Formula	Space group	System	Functional	Result
Mg2Hg3Se5	I-4m2	-	PBEsol	lowest optical phonon frequency at Γ (imaginary shown as negative) 21.52 cm⁻¹; photon energy at which the absorption coefficient reaches 10 μm⁻¹ 1.800 eV; R at 589 nm 31.35 %; n at 589 nm 3.291; optical extinction coefficient at a wavelength of 589 nm 0.872; n at 193 nm 2.126
Mg2ZnCdO4	P1	P1 order	LDA (VWN)	calculated E_gap 1.64 eV